Computed values

monoclinic ZnNbF6 [C2/m, No. 12] by r²SCAN (remark: has imaginary modes) => min. phonon freq. (imag. as negative) -30 cm-1, highest lattice vibrational frequency 672 cm-1, highest longitudinal-optic mode frequency at the Brillouin zone centre 671 cm-1
NH4Ga(NH3)F4 [C2/m] by r2SCAN+rVV10 (remark: has imaginary modes) => min. phonon freq. (imag. as negative) -316 cm-1, highest lattice vibrational frequency 3580 cm-1
tetragonal LaPt2SnSi [P4/nmm, No. 129] by r²SCAN (remark: has imaginary modes) => min. phonon freq. (imag. as negative) -53 cm-1, highest lattice vibrational frequency 367 cm-1
orthorhombic GaAsO3 [Pcca, No. 54] by r²SCAN (remark: has imaginary modes) => min. phonon freq. (imag. as negative) -75 cm-1, highest lattice vibrational frequency 848 cm-1
orthorhombic LiSrBS3 [Pnma, No. 62] by r²SCAN (remark: has imaginary modes) => min. phonon freq. (imag. as negative) -65 cm-1, highest lattice vibrational frequency 869 cm-1, highest longitudinal-optic mode frequency at the Brillouin zone centre 869 cm-1
AgCuF5 [P-1] by r²SCAN (remark: has imaginary modes) => min. phonon freq. (imag. as negative) -25 cm-1, highest lattice vibrational frequency 612 cm-1, highest longitudinal-optic mode frequency at the Brillouin zone centre 612 cm-1
orthorhombic Ag5VS4F2 [Amm2, No. 38] by r²SCAN (remark: has imaginary modes) => min. phonon freq. (imag. as negative) -9 cm-1, highest lattice vibrational frequency 478 cm-1, highest longitudinal-optic mode frequency at the Brillouin zone centre 478 cm-1
monoclinic In2S3 (indium sulfide) [Cm, No. 8] by r2SCAN+rVV10 (remark: has imaginary modes) => min. phonon freq. (imag. as negative) -18 cm-1, highest lattice vibrational frequency 334 cm-1, highest longitudinal-optic mode frequency at the Brillouin zone centre 330 cm-1
rhombohedral TiW(PO4)3 [R3c, No. 161] by r2SCAN+U (remark: has imaginary modes) => min. phonon freq. (imag. as negative) -242 cm-1, highest lattice vibrational frequency 1279 cm-1
orthorhombic AgCrO4 [Cmcm, No. 63] by r²SCAN (remark: has imaginary modes) => min. phonon freq. (imag. as negative) -161 cm-1
rhombohedral Mg2CrTi3S8 [R-3m, No. 166] by r²SCAN (remark: has imaginary modes) => min. phonon freq. (imag. as negative) -263 cm-1, highest lattice vibrational frequency 397 cm-1
tetragonal CuMoSbO6 [P42nm, No. 102] by r2SCAN+U (remark: has imaginary modes) => min. phonon freq. (imag. as negative) -34 cm-1, highest lattice vibrational frequency 820 cm-1
CuMg14FeO16 [Pmmm] by r2SCAN+U (remark: has imaginary modes) => min. phonon freq. (imag. as negative) -462 cm-1
monoclinic AgMnAs2O7 [C2, No. 5] by r2SCAN+U (remark: has imaginary modes) => min. phonon freq. (imag. as negative) -57 cm-1
monoclinic InTa(PO4)2 [C2/m, No. 12] by r²SCAN (remark: has imaginary modes) => min. phonon freq. (imag. as negative) -54 cm-1, highest lattice vibrational frequency 1277 cm-1
monoclinic AgPtCl2F4 [C2/m, No. 12] by r²SCAN (remark: has imaginary modes) => min. phonon freq. (imag. as negative) -20 cm-1